[PBEsol at r2SCAN's lattice] gallium(III) nitride (GaN), nearest-neighbor F_i–F_i pair, charge -1, Cs symmetry: bond length F-Ga (the shortest at the defect) = 1.930 Å, bond length F-Ga (the 2nd shortest at the defect) = 1.941 Å
[HSE06 on r2SCAN geometries] ZnTe:As (F-43m, [As] = 1.1×10²¹ cm⁻³, 6.25% of the Te sublattice), periodic array of neutral dopants, at the undoped r2SCAN+rVV10 lattice, no spin-orbit coupling (remark: this method missed its lab check): rise of the absorption edge (undoped host with as many holes in rigid bands) = 0.465 eV, optical effective mass (undoped host with as many holes in rigid bands) = 0.533 m_e, unscreened plasma energy (undoped host with as many holes in rigid bands) = 1.70 eV